DFT results

- a-Ta2O5, reaction Ta-O + HF → Ta-F + H-O of one molecule with one Ta-O bond, final state, one representative site with initial d(Ta–O) = 1.84 Å and ∠Ta–O–Ta = 145°, attacked Ta neighbors 6 O, leaving O neighbors 2 Ta: r2SCAN+rVV10 (remark: a learned potential made the glass; other bonds change too; the attacked bond doesn't fully break) partial charge of the attacked tantalum from Bader analysis 3.01 e, Bader charge on the leaving O atom -1.27 e, AIM charge on the fluorine atom from the reactant molecule -0.70 e, Bader charge on the transferred H atom 0.66 e